When a Zn atom (bonded to 5 O; 3.93 Å from the defect) at an O vacancy (charge 0; the missing O was bonded to 2 In and 2 Zn; nearest metals In at 1.6 Å, Zn at 1.8 Å, Zn at 2.1 Å, In at 2.3 Å and Ga at 3.7 Å) in amorphous mixed oxide of indium, gallium and zinc in the atomic proportions 5:1:6 is calculated with r2SCAN (remark: not checked against measurements; a learned potential made the glass; with the core hole its sign may differ), the initial-state zinc 1s core-electron binding energy minus its mean value in the film without defects is 0.15 eV and the initial-state contribution to the Zn 1s binding energy shift, referenced to the same atom with no defect present is 0.16 eV.
We ran r2SCAN on a Zn atom (bonded to 4 O; to 5 O without the defect; 2.36 Å from the defect) at an O vacancy (charge +2; the missing O was bonded to 2 In and 2 Zn; nearest metals In at 2.4 Å, Zn at 2.4 Å, In at 2.4 Å, Zn at 2.5 Å and Zn at 3.2 Å) in melt-quenched amorphous InGaZnO4 (quench rate 270 K/ps) (remark: not checked against measurements; a learned potential made the glass; without the cell's charged background, about 0.2 eV higher per unit of positive charge; with the core hole its sign may differ) and found that its initial-state zinc 1s core-electron binding energy minus its mean value in the film without defects is -0.19 eV and its initial-state contribution to the Zn 1s binding energy shift, referenced to the same atom with no defect present is 0.18 eV.
We ran r2SCAN on a Zn atom (bonded to 5 O; to 4 O without the defect; 2.20 Å from the defect) at interstitial H (charge -1; as a hydroxyl; nearest metals Zn at 2.2 Å, In at 2.5 Å, In at 2.7 Å, Ga at 3.3 Å and Ga at 3.3 Å) in amorphous mixed oxide of indium, gallium and zinc in the atomic proportions 3:1:2 (remark: not checked against measurements; a learned potential made the glass; the structure isn't a minimum in HSE06; it may ionize in a larger cell; metals trap two of the electrons, and in HSE06 such forms are almost never as stable as charge +1; includes a lasting rearrangement of the glass; without the cell's charged background, about 0.2 eV higher per unit of positive charge; with the core hole its sign may differ) and found that its initial-state zinc 1s core-electron binding energy minus its mean value in the film without defects is 0.05 eV and its initial-state contribution to the Zn 1s binding energy shift, referenced to the same atom with no defect present is 0.36 eV.
When a Zn atom (bonded to 4 O; 3.70 Å from the defect) at interstitial H (charge -1; as a hydroxyl; nearest metals Zn at 2.3 Å, Zn at 2.4 Å, Ga at 2.5 Å, Zn at 2.5 Å and Zn at 2.6 Å) in amorphous Ga-Zn oxide (Ga:Zn = 1:5) is calculated with r2SCAN (remark: not checked against measurements; a learned potential made the glass; it may ionize in a larger cell; metals trap two of the electrons, and in HSE06 such forms are almost never as stable as charge +1; includes a lasting rearrangement of the glass; without the cell's charged background, about 0.2 eV higher per unit of positive charge; with the core hole its sign may differ), the initial-state zinc 1s core-electron binding energy minus its mean value in the film without defects is 0.44 eV and the initial-state contribution to the Zn 1s binding energy shift, referenced to the same atom with no defect present is 0.09 eV.
We ran r2SCAN on a Zn atom (bonded to 4 O; 3.55 Å from the defect) at an O vacancy holding two H (charge +2; as one H on metal and a hydroxyl; the missing O was bonded to 3 In and 1 Zn; nearest metals Zn at 1.9 Å, In at 2.2 Å, In at 2.2 Å, In at 2.7 Å and Zn at 3.3 Å) in a-InZnO (In:Zn = 1:1) (remark: not checked against measurements; a learned potential made the glass; the structure isn't a minimum in HSE06; without the cell's charged background, about 0.2 eV higher per unit of positive charge; with the core hole its sign may differ) and found that its initial-state zinc 1s core-electron binding energy minus its mean value in the film without defects is 0.01 eV and its initial-state contribution to the Zn 1s binding energy shift, referenced to the same atom with no defect present is 0.05 eV.
We ran r2SCAN on a Zn atom (bonded to 4 O; 3.39 Å from the defect) at an O vacancy holding two H (charge +2; as one H on metal and a hydroxyl; the missing O was bonded to 3 Ga; nearest metals Ga at 1.6 Å, Ga at 2.0 Å, Ga at 2.7 Å, Ga at 3.4 Å and Ga at 3.4 Å) in a-GaZnO (Ga:Zn = 2:1) (remark: not checked against measurements; a learned potential made the glass; includes a lasting rearrangement of the glass; without the cell's charged background, about 0.2 eV higher per unit of positive charge; with the core hole its sign may differ) and found that its initial-state zinc 1s core-electron binding energy minus its mean value in the film without defects is 0.33 eV and its initial-state contribution to the Zn 1s binding energy shift, referenced to the same atom with no defect present is -0.08 eV.
We ran r2SCAN on a Zn atom (bonded to 3 O; to 4 O without the defect; 1.82 Å from the defect) at an O vacancy (charge 0; the missing O was bonded to 1 Ga and 2 Zn; nearest metals Zn at 1.5 Å, Ga at 1.6 Å, Zn at 1.8 Å, Zn at 3.4 Å and In at 3.6 Å) in amorphous mixed oxide of indium, gallium and zinc in the atomic proportions 1:1:4 (remark: not checked against measurements; a learned potential made the glass; with the core hole its sign may differ) and found that its initial-state zinc 1s core-electron binding energy minus its mean value in the film without defects is 0.43 eV and its initial-state contribution to the Zn 1s binding energy shift, referenced to the same atom with no defect present is 0.85 eV.
When a Zn atom (bonded to 4 O; 3.98 Å from the defect) at an O vacancy holding one H (charge +1; as H on metal; the missing O was bonded to 1 In, 1 Ga and 1 Zn; nearest metals Ga at 1.6 Å, Zn at 2.0 Å, In at 2.4 Å, Zn at 3.5 Å and Zn at 3.7 Å) in amorphous mixed oxide of indium, gallium and zinc in the atomic proportions 2:1:2 is calculated with r2SCAN (remark: not checked against measurements; a learned potential made the glass; without the cell's charged background, about 0.2 eV higher per unit of positive charge; with the core hole its sign may differ), the initial-state zinc 1s core-electron binding energy minus its mean value in the film without defects is 0.14 eV and the initial-state contribution to the Zn 1s binding energy shift, referenced to the same atom with no defect present is 0.13 eV.
When a Zn atom (bonded to 4 O; 3.90 Å from the defect) at an O vacancy holding two H (charge 0; as two H on metals; the missing O was bonded to 1 In and 3 Zn; nearest metals Zn at 2.0 Å, Zn at 2.1 Å, In at 2.4 Å, Zn at 2.6 Å and Zn at 2.6 Å) in a-InZnO (In:Zn = 1:5) is calculated with r2SCAN (remark: not checked against measurements; a learned potential made the glass; with the core hole its sign may differ), the initial-state zinc 1s core-electron binding energy minus its mean value in the film without defects is 0.29 eV and the initial-state contribution to the Zn 1s binding energy shift, referenced to the same atom with no defect present is -0.12 eV.
We ran r2SCAN on a Zn atom (bonded to 4 O; 3.34 Å from the defect) at interstitial H (charge -1; as H on metal; nearest metals Ga at 1.6 Å, Zn at 2.0 Å, Zn at 2.1 Å, Zn at 3.2 Å and Zn at 3.3 Å) in amorphous In-Ga-Zn oxide (In:Ga:Zn = 1:3:6) (remark: not checked against measurements; a learned potential made the glass; usually not the lowest form at this charge; without the cell's charged background, about 0.2 eV higher per unit of positive charge; with the core hole its sign may differ) and found that its initial-state zinc 1s core-electron binding energy minus its mean value in the film without defects is -0.50 eV and its initial-state contribution to the Zn 1s binding energy shift, referenced to the same atom with no defect present is -0.55 eV.
We ran r2SCAN on a Zn atom (bonded to 4 O; 2.81 Å from the defect) at an O vacancy (charge +2; the missing O was bonded to 3 In and 1 Zn; nearest metals In at 2.0 Å, In at 2.2 Å, In at 2.6 Å, Zn at 2.8 Å and Zn at 2.9 Å) in a-InZnO (In:Zn = 1:3) (remark: not checked against measurements; a learned potential made the glass; includes a lasting rearrangement of the glass; without the cell's charged background, about 0.2 eV higher per unit of positive charge; with the core hole its sign may differ) and found that its initial-state zinc 1s core-electron binding energy minus its mean value in the film without defects is 0.06 eV and its initial-state contribution to the Zn 1s binding energy shift, referenced to the same atom with no defect present is -0.40 eV.
When a Zn atom (bonded to 4 O; 3.95 Å from the defect) at an O vacancy holding two H (charge 0; as two H on metals; the missing O was bonded to 2 Ga and 1 Zn; nearest metals Ga at 1.8 Å, Zn at 2.0 Å, Zn at 2.5 Å, Zn at 2.6 Å and Zn at 3.5 Å) in a-GaZnO (Ga:Zn = 1:2) is calculated with r2SCAN (remark: not checked against measurements; a learned potential made the glass; includes a lasting rearrangement of the glass; with the core hole its sign may differ), the initial-state zinc 1s core-electron binding energy minus its mean value in the film without defects is -0.05 eV and the initial-state contribution to the Zn 1s binding energy shift, referenced to the same atom with no defect present is -0.02 eV.
When a Zn atom (bonded to 4 O; 3.92 Å from the defect) at interstitial H (charge -1; as a hydroxyl; nearest metals Zn at 2.4 Å, In at 2.5 Å, In at 2.6 Å, In at 2.9 Å and In at 3.1 Å) in amorphous mixed oxide of indium, gallium and zinc in the atomic proportions 5:1:3 is calculated with r2SCAN (remark: not checked against measurements; a learned potential made the glass; it may ionize in a larger cell; metals trap two of the electrons, and in HSE06 such forms are almost never as stable as charge +1; includes a lasting rearrangement of the glass; without the cell's charged background, about 0.2 eV higher per unit of positive charge; with the core hole its sign may differ), the initial-state zinc 1s core-electron binding energy minus its mean value in the film without defects is -0.09 eV and the initial-state contribution to the Zn 1s binding energy shift, referenced to the same atom with no defect present is -0.12 eV.